First-principles data

crystal, case, functional, Wiberg bond order from Ru to the ligand's O, lowest Wiberg bond order from Ru to water, highest Wiberg bond order from Ru to water
aqueous [Ru(NO3)(H2O)5]⁺ ion, "octahedral, singlet, ligand bound by 1 O; ligand, in any protonation state: nitrate", ωB97M-V/SMD//B3LYP-D4 with no outer waters, 0.35, 0.28, 0.30